Calculated properties

With ωB97M-V//ωB97X-D3(BJ), we obtain for gaseous MoCpMe2⁻ (triplet, anion of: (cyclopentadienyl)dimethylmolybdenum) (remark: a ground state's spin is unsure) a relative electronic energy of the quintet state (triplet = 0) of 0.14 eV. With rev-vdW-DF2, we obtain for Mo(PF2)2(PF3)* → Mo(PF2)(PF3)* + PF2* on Mo(110) (remark: further bonds break past the saddle) a Mo–P distance in the transition state, breaking bond of 3.87 Å, an absolute value of the transition-state imaginary frequency, frozen slab of 44 cm^-1, a transition-state net Bader charge of the adsorbate of -1.46 e and a change in forward activation energy on including zero-point energy of 0.00 eV. With transition-state theory on RPBE-D3(0) on r²SCAN+rVV10 geometries, we obtain for a single N2 molecule on a suspended graphene membrane with one hydrogen-passivated pore (six atoms of one ring removed, 6 edge sites, one H per site) (remark: not checked against measurements; rough, by a factor of ten or more; no tunnelling) a log10 of the crossing frequency in s⁻¹ through a single pore from the gas at 1 bar, 25 °C of -24.5 and a log10 of the crossing frequency in s⁻¹ through a single pore from the gas at 1 bar, 400 °C of -7.9. With scalar-relativistic ωB97M-V, we obtain for a two-atom system of uncharged Na and Ga in free space (lowest electronic state found, relative to the separate atoms) (remark: not checked against measurements) an interaction energy at a separation of 1 Å of 55.11 eV, an interaction energy at a separation of 1.1 Å of 35.18 eV, an interaction energy at a separation of 1.2 Å of 23.28 eV, an interaction energy at a separation of 1.3 Å of 15.92 eV, an interaction energy at a separation of 1.4 Å of 11.18 eV and an interaction energy at a separation of 1.5 Å of 8.000 eV. Calculations on the reaction Ti(acac)2* + F* + Hacac(g) → Ti(acac)3* + HF(g) at a top Ti atom (originally bonded to 4 O and 2 F) on fluorinated anatase TiO2(101), with 10.3 F per nm² (1.16 nm² cell) with HSE06-D3(BJ)//r²SCAN+rVV10 (remark: not checked against measurements; a state may be metastable; crowded by its periodic images) yield a ΔE of ligand uptake of 0.72 eV. Calculations on the electron-attachment-induced cleavage of vapor-phase MoF4Cl2 into neutral MoF3Cl2 and the atomic fluorine anion with B2GP-PLYP-D3(BJ)//ωB97X-D3(BJ) (remark: not checked against measurements) yield a thermodynamic energy threshold E_thr at 0 K of -0.02 eV. With DFT-PBEsol, we obtain for monoclinic (P21/c) HfO2 with Y on 12.5% of the cation sites and Nb on 12.5% of the cation sites (stress-free, one quasi-random Hf24Y4Nb4O64 cell) (remark: not checked against measurements) a smallest of the three pseudocubic lattice parameters of 5.114 Å, a pseudocubic lattice parameter b_pc, with a_pc ≤ b_pc ≤ c_pc of 5.199 Å and a longest pseudocubic lattice constant of 5.283 Å. Calculations on S on O's site in bixbyite In2O3 [Ia-3] (net spin 0 μB at charge +2 and 1 μB at charge +1) with HISS (remark: a lower electronic state was found; one charge is never the lowest (negative U); from an extrapolated curve; such values missed their lab check) yield a Franck–Condon shift d_FC in charge state +1, from the geometry of charge state +2 of 2.16 eV and an electron–phonon coupling strength (Huang–Rhys factor) in charge state +1, from the geometry of charge state +2 of 80. Calculations on the step MoH2* + H* → MoH* + H2* on the Si-terminated (112) facet of the tetragonal phase of MoSi2 with rev-vdW-DF2 (remark: this method missed its lab check; probably too high; only an estimate, as no saddle converged) yield a barrier height from the separately adsorbed reactants of 0.93 eV. With ωB97M-V//ωB97X-D3(BJ), we obtain for gaseous SiI (name: iodosilylidyne radical) a Si(3p) character of the hole left by vertical ionisation of 83 %, an I(5p) character of the hole left by vertical ionisation of 14 % and a root-mean-square (RMS) radius of the orbital from which the electron is removed in vertical ionization of 1.8 Å. With r²SCAN on r²SCAN+rVV10 geometries, we obtain for an O atom (in CO; bonded to C) of the adsorbed product of the step Ru(dmbd)(CO)3 → Ru(dmbd)(CO)2* + CO* (dmbd = 2,3-dimethylbutadiene) on pristine rhodium (111) substrate (coverage 1.01 per nm²) (remark: the product may have lower forms) a ground-state Bader charge of O of -1.13 e, a final-state partial charge on O from Bader analysis, including the charge of the core hole of -0.74 e and a core-hole-induced increase in the adsorbate's Bader electron count (overestimates CT) of 0.90. With B2GP-PLYP-D3(BJ)//ωB97X-D3(BJ), we obtain for the PH2 + PH2 dissociation channel of the isolated P2H4 molecule (parent molecule: diphosphane) (remark: not checked against measurements) a bond dissociation energy at 0 K of 2.34 eV. Calculations on interstitial O in non-crystalline In-Ga oxide of metal ratio In:Ga = 1:2 (at a site where it rests at charge 0 as a peroxide ion, with O bonded to Ga at 1.83 Å, In at 2.26 Å, and O bonded to In at 2.14 Å, In at 2.45 Å) with HISS (remark: a learned potential made the glass; not checked against measurements, and a related check on crystals missed; a single hole may be bound too weakly; one site in one model; includes a lasting rearrangement of the glass) yield a (1-/0) charge transition level below the CBM of 1.10 eV, a (2-/1-) charge transition level below the CBM of 1.95 eV, a (1-/0) charge transition level above the VBM of 2.68 eV and a (2-/1-) charge transition level above the VBM of 1.83 eV. Calculations on a parallel bilayer of GaS on H-MoTe2 in AbA CaaC stacking (sites lettered from the bottom, anions in capitals, strained to a common lattice) with rev-vdW-DF2 (remark: not checked against measurements; sensitive to the choice of valence shells) yield an energy relative to AbA BccB stacking of 12.89 meV per unit cell and an interlayer distance between facing atomic planes of 3.350 Å. With rev-vdW-DF2, we obtain for the reaction Pt(MeCp)* + H* → Pt* + MeCpH* on Pt(111) (MeCpH: 1-methylcyclopentadiene) (remark: this method puts whole depositions too far uphill) an energy change of the surface reaction, each species adsorbed on its own of 0.32 eV. With TASK, we obtain for substitutional Sn on the Ga site near the a-SiO2/a-InGaZnO4 interface, model 2 (3.9 Å into the amorphous InGaZnO4 from interface 1) (remark: one site in one model; shallow levels aren't counted) a stable defect charge from VBM to CBM of amorphous InGaZnO4 of 1 e. With ωB97M-V//ωB97X-D3(BJ), we obtain for the gas-phase ion-pair formation e⁻ + ZnMe(hfac) → Zn(hfac)⁻ + CH3⁺ + e⁻ (hfac: hexafluoroacetylacetonato) (remark: not checked against measurements) a thermodynamic energy threshold E_thr at 0 K of 10.52 eV. With DFT (r2SCAN), we obtain for the 12 O atoms (those within 4 Å of the defect) at an O vacancy holding one H (charge -1; as H on metal; the missing O was bonded to 2 In and 1 Ga; nearest metals Ga at 1.7 Å, In at 2.6 Å, Ga at 3.2 Å, Zn at 3.3 Å and In at 3.5 Å) in underdense amorphous InGaZnO4 of density 4.75 g/cm³ (remark: not checked against measurements; a learned potential made the glass; it may ionize in a larger cell; metals trap two of the electrons, and in HSE06 such forms are almost never as stable as charge +1; without the cell's charged background, about 0.2 eV higher per unit of positive charge) a mean O 1s ΔBE (initial state, same atoms, defective minus defect-free) of -0.24 eV. With RPBE-D3//r²SCAN+rVV10, we obtain for HfCp(NMe2)3 adsorbed on Ge(100)-(2×1), with one Cl on each dimer atom (coverage 0.78 per nm², intact) (remark: not checked against measurements; the gap nearly closes, so it's sensitive to the cell and method; at best metastable, as a reacted form is lower in r2SCAN+rVV10) an adsorbate binding energy E_b (more negative = stronger binding) of -0.61 eV. With rev-vdW-DF2, we obtain for the reaction Mo(NH2)I4* → Mo(NH)I4* + H* on Mo/N-terminated β-Mo2N(001) (remark: this method puts whole depositions too far uphill; a pose with a barely broken bond is lower; close to its periodic image, so may depend on the cell's size) an energy change of the surface reaction, each species adsorbed on its own of 0.15 eV. Calculations on Co substituting for Mo in free-standing monolayer 2H-MoSe2 with hybrid DFT (HSE06) (remark: a charge is only barely stable; such values missed their lab check) yield a (2-/1-) charge transition level above the VBM of 1.93 eV, a (2-/1-) charge transition level below the CBM of 0.04 eV and a (-1/-2) charge transition level relative to the vacuum level of -3.79 eV. Calculations on the reaction CH3CCHCCH2* → CH3CCH* + CH2C* on Al/Rh-terminated RhAl(110) with optB88-vdW//rev-vdW-DF2 (remark: the same calculation in rev-vdW-DF2 missed its lab check; the barrier may be too low, as DFT didn't follow the whole path) yield an E_TS − E_IS, with the adsorbed reactant as initial state of 1.26 eV. With hybrid DFT (HSE06), we obtain for O_i in an amorphous-SiO2 stack bounded by W(110) electrodes, with 1.8 more O atoms per nm² (2.0 Å from the electrode's outer plane at interface 2, 8.8×10¹³ per cm²) (remark: one site in one model; not checked against measurements) a ΔE_f at the gate-electrode Fermi level, O2 molecules as reference of -3.80 eV. Calculations on LaAlO3 crystallized in a perovskite lattice ((110) film at -2% biaxial strain, space group Imma) with HSE06 on r²SCAN+rVV10 geometries (remark: not checked against measurements) yield a calculated E_g of 5.02 eV.